First-principles data

Ag6MoF12 (R-3) | r²SCAN | ρλ product along the least favorable axis 150 ×10⁻¹⁶ Ω m² | spin polarization P of the electric current 99 %
Mn6Rh5Pt (Cmmm) | r²SCAN | ρλ product along the least favorable axis 34.1 ×10⁻¹⁶ Ω m²
BaPt2Bi2 (P21/m) | r2SCAN+rVV10 | ρλ product along the least favorable axis 42.5 ×10⁻¹⁶ Ω m²
YCo2NiB (P4/mmm) | r²SCAN | ρλ product along the least favorable axis 60.7 ×10⁻¹⁶ Ω m²
BaMgPdAl (R3m) | r²SCAN | ρλ product along the least favorable axis 48.0 ×10⁻¹⁶ Ω m²
Ca3Pt2Ag (P4/mmm) | r²SCAN | ρλ product along the least favorable axis 19.9 ×10⁻¹⁶ Ω m²
Dy11Ni4In9 (Cmmm) | r²SCAN | ρλ product along the least favorable axis 57.5 ×10⁻¹⁶ Ω m²
La5CoGe2 (Pbam) | r²SCAN | ρλ product along the least favorable axis 46.8 ×10⁻¹⁶ Ω m² | spin polarization P of the electric current -9 %
Ni9InGe2 (P4/mmm) | r²SCAN | ρλ product along the least favorable axis 28.0 ×10⁻¹⁶ Ω m² | spin polarization P of the electric current 19 %
HfZrCSb (P-6m2) | r²SCAN | ρλ product along the least favorable axis 25.5 ×10⁻¹⁶ Ω m²
Nb12In3Al (Pmmm) | r²SCAN | ρλ product along the least favorable axis 12.3 ×10⁻¹⁶ Ω m²
La2Rh3Ga2 (Cmcm) | r²SCAN | ρλ product along the least favorable axis 49.8 ×10⁻¹⁶ Ω m²